Calculated properties

Task: estimate the DFT-r2SCAN result for the (11-20) surface of PdNi (space group P3m1) (7.9 Å film).
Answer: magnetic moment 0.56 μ_B/atom

Task: estimate the HSE12s result for the Ag2Co2Cu(001) surface (space group C2/m, no. 12) (16.6 Å slab).
Answer: magnetic moment 0.86 μ_B/atom

Q: What does DFT-r2SCAN give for the Co2Cu3Ni(11-20) surface (space group P3m1, no. 156) (3.7 Å slab)?
A: The magnetic moment is 0.80 μ_B/atom.

Task: estimate the DFT-r2SCAN result for the DyO2Rb(11-20) surface (space group R-3m, no. 166) (3.5 Å slab).
Answer: magnetic moment 1.25 μ_B/atom

Task: estimate the HISS result for the AgMnSe2(11-20) surface (space group R3m, no. 160) (7.3 Å slab) (remark: not the ground state).
Answer: magnetic moment 1.00 μ_B/atom

Q: What does DFT-r2SCAN give for the (10-10) surface of CrRh2 (space group P63/mmc) (9.2 Å film) (remark: doubtful)?
A: The magnetic moment is 0.05 μ_B/atom.

Task: estimate the DFT-PBEsol result for the Cs2F6KNi(110) surface (space group Fm-3m, no. 225) (6.3 Å slab).
Answer: magnetic moment 0.10 μ_B/atom

Q: What does DFT-r2SCAN give for the (11-20) surface of CoPt2Ni3 (space group P3m1) (7.9 Å film)?
A: The magnetic moment is 0.88 μ_B/atom.